Computed values

Task: estimate the r²SCAN result for titanium nickel nitride (Ti3NiN) (Cmcm).
Answer: rms group velocity of electrons at the Fermi energy 2.86 10⁵ m/s, unscreened plasma frequency along a 3.55 eV, Drude plasma frequency for E ∥ b 2.81 eV and plasma energy along the c direction 2.81 eV

Q: What does r²SCAN give for SrCu2Ga8 (I4/mmm)?
A: The rms group velocity of electrons at the Fermi energy is 8.59 10⁵ m/s, the unscreened plasma frequency along a is 6.32 eV, the Drude plasma frequency for E ∥ b is 6.32 eV and the plasma energy along the c direction is 4.18 eV.

Task: estimate the r²SCAN result for Nb7O12F9 (R-3).
Answer: rms group velocity of electrons at the Fermi energy 1.87 10⁵ m/s

Task: estimate the r²SCAN result for tr6-calcium digermanide.
Answer: rms group velocity of electrons at the Fermi energy 3.99 10⁵ m/s, unscreened plasma frequency along a 1.53 eV, Drude plasma frequency for E ∥ b 1.53 eV and plasma energy along the c direction 1.33 eV

Task: estimate the r²SCAN result for L12 Cu3Al.
Answer: rms group velocity of electrons at the Fermi energy 11.92 10⁵ m/s, unscreened plasma frequency along a 9.27 eV, Drude plasma frequency for E ∥ b 9.27 eV and plasma energy along the c direction 9.27 eV

Task: estimate the r²SCAN result for AgCd3 (Pmmn).
Answer: rms group velocity of electrons at the Fermi energy 14.49 10⁵ m/s, unscreened plasma frequency along a 8.04 eV, Drude plasma frequency for E ∥ b 8.28 eV and plasma energy along the c direction 7.83 eV

Q: What does r²SCAN give for the Pt-Au compound PtAu4 (I4/m)?
A: The rms group velocity of electrons at the Fermi energy is 10.55 10⁵ m/s, the unscreened plasma frequency along a is 7.29 eV, the Drude plasma frequency for E ∥ b is 7.29 eV and the plasma energy along the c direction is 7.07 eV.

Task: estimate the r²SCAN result for aluminum silicide (Al25Si4) (I-43m).
Answer: rms group velocity of electrons at the Fermi energy 7.44 10⁵ m/s, unscreened plasma frequency along a 5.95 eV, Drude plasma frequency for E ∥ b 5.95 eV and plasma energy along the c direction 5.95 eV

Task: estimate the r²SCAN result for the V-W compound VW3 (Fm-3m).
Answer: rms group velocity of electrons at the Fermi energy 8.41 10⁵ m/s

Task: estimate the r²SCAN result for ordered Hf0.5Zr0.5N (P4/mmm).
Answer: rms group velocity of electrons at the Fermi energy 10.72 10⁵ m/s, unscreened plasma frequency along a 8.96 eV, Drude plasma frequency for E ∥ b 8.96 eV and plasma energy along the c direction 9.06 eV

Q: What does r²SCAN give for Ge2SbTe4 (R-3m)?
A: The rms group velocity of electrons at the Fermi energy is 5.48 10⁵ m/s, the unscreened plasma frequency along a is 3.79 eV, the Drude plasma frequency for E ∥ b is 3.79 eV and the plasma energy along the c direction is 3.08 eV.

Task: estimate the r²SCAN result for Si6P (Pnma).
Answer: rms group velocity of electrons at the Fermi energy 6.63 10⁵ m/s, unscreened plasma frequency along a 2.87 eV, Drude plasma frequency for E ∥ b 5.32 eV and plasma energy along the c direction 3.27 eV